DFT results

wurtzite cadmium monosulfide(11-20), 12.6 Å film by PBEsol -> computed minimum direct band gap 1.544 eV [lab value: bulk CdS (hexagonal, P63mc): band gap = 2.42 eV]
MgLiSn in F-43m by AM05 -> computed Eg 0.00 eV
Ga2AlNP2(100) in Imm2, #44, 7.3 Å film by PBE -> electron affinity 4.67 eV
GaAlO3(11-20) in R3c, #161, 4.9 Å film by PBE (remark: doubtful: it includes the strain energy of another functional's geometry) -> surface formation energy 1.49 J/m^2
Li2PdO2(010) in Immm, #71, 5.7 Å film by PBE -> surface formation energy 0.62 J/m^2
ordered Mg0.5Zn0.5SiAs2 in I-4, #82 by LDA -> computed largest spacing between adjacent energy levels near the Fermi level 1.003 eV, computed highest occupied to lowest unoccupied eigenvalue gap 1.003 eV
MgGeN2 (magnesium germanium nitride) in P3m1, #156, neutral O(i), under +2% of biaxial strain in the (0001) plane (on the ordered crystal's own axes), 36-atom cell, from the pure elements by LDA (remark: doubtful: it includes the strain energy of another functional's geometry) -> ΔEf -0.92 eV
MoAlB in C2/c, #15, Zn(Al), 1 in 10 by r²SCAN -> density of states N(E) averaged over approximately EF ± 0.4 eV 0.203 states/eV per atom
monoclinic copper germanium sulphide(010), 17.0 Å film by r2SCAN+D3(BJ)-ATM -> surface formation energy 0.63 J/m^2
BN in F-43m, (110) surface, 9.0 Å film by PBE -> electron affinity 4.35 eV [lab value: BN (cubic, F-43m): electron affinity = -0.3 eV]
CuNi(110) in P4/mmm, #123, 7.0 Å film by PET-OMat-S (machine-learned potential) -> surface formation energy 2.02 J/m^2
In2NAs(11-20) in P3m1, #156, 7.7 Å film by revPBE (remark: doubtful: it includes the strain energy of another functional's geometry) -> surface formation energy 0.11 J/m^2
CsTlAgTiF6 in F-43m by RPBE (remark: doubtful) -> density of states N(E) averaged over approximately EF ± 0.4 eV 0.445 states/eV per atom, spin polarization P close to the Fermi level 81.76 %
PbS (lead monosulfide), sheet by LDA -> computed Eg 1.50 eV
Cd4Zn2S3Se3 in P3m1, #156 by PBE -> a 4.168 Å, unit cell dimension c 20.63 Å
diamond (carbon), neutral H(i), 54-atom cell by PBEsol -> maximum host-atom displacement 0.356 Å
IrPtSi2 in Pmn21, (100) surface, 3.5 Å film by LDA -> computed Eg 0.00 eV
NbW2SnS8 in P-6m2, #187, Se(S) (site 2 of 4), 1 in 24 by rev-vdW-DF2 -> substitutional energy 0.55 eV
RuIr(001) in Pmmn, #59, 9.5 Å film by PBE -> density of states N(E) averaged over approximately EF ± 0.2 eV 1.432 states/eV per atom
CuMnSe2 in R-3m, (11-20) surface, 3.7 Å film by PBE -> density of states N(E) averaged over approximately EF ± 0.2 eV 0.336 states/eV per atom, spin polarization P close to the Fermi level 99.99 %, largest local magnetic moment (spin contribution) 3.730 μB
TiCrH(110) in Amm2, #38, 7.5 Å film by PBE (remark: doubtful) -> E_vac − EF 3.53 eV
PdNiGeSi in Pmn21, (100) surface, 3.4 Å film by PBE -> density of states N(E) averaged over approximately EF ± 0.2 eV 0.487 states/eV per atom
Hf2N2O(100) in C2/m, #12, 17.8 Å film by r²SCAN -> IP 4.98 eV
TiSiC2(11-20) in P3m1, #156, 4.9 Å film by HSE06 -> computed Eg 1.20 eV
Hf2S (dihafnium sulfide) in P63/mmc, #194, Br(S), 1 in 8 by PBE -> density of states N(E) averaged over approximately EF ± 0.4 eV 0.504 states/eV per atom
CsCl-type YCu by rVV10 -> average volume per atom 21.2 Å³ per atom
NiPtAs4 in P21/c, #14 by AM05 -> density of states N(E) averaged over approximately EF ± 0.4 eV 0.206 states/eV per atom
NbVN2(11-20) in P-6m2, #187, 8.6 Å film by PW91 (remark: doubtful: it includes the strain energy of another functional's geometry) -> surface formation energy 2.79 J/m^2
ordered Mg0.375Zn0.625O in P3m1, #156, neutral V(Mg) (site 2 of 3), 48-atom cell by PBEsol (remark: doubtful: the moment doesn't fit the electron count, so bands are partly filled on this k-mesh) -> M_tot per cell 1.842 μB, largest local magnetic moment (spin contribution) 0.281 μB
ordered Sr0.5Ca0.5 in P4/mmm, #123 by PET-OMat-S (machine-learned potential) -> average volume per atom 48.2 Å³ per atom
TiNbGe2Si2(100) in C2, #5, 8.6 Å film by PBE -> average nearest-neighbor distance ⟨dNN⟩ 2.595 Å, film thickness measured between the outermost atomic centers 7.030 Å, minimum interatomic distance 2.563 Å
tetragonal hafnium(IV) oxide by PBE -> static k value 179.3 [lab value: HfO2 (phase not stated): static permittivity = 25 (298 K)]